KY3Zn4Te2 (space group R-3m), compare: mixture / BEEF-vdW / DFT formation energy E_form (BEEF-vdW): -0.789 eV per atom / formation energy uncertainty from the BEEF-vdW ensemble: 0.071 eV per atom / uncertainty in the energy above the competing-phase mixture: 5 meV atom⁻¹ / proportion of ensemble members predicting it to be more stable than the competing-phase mixture: 0.0 %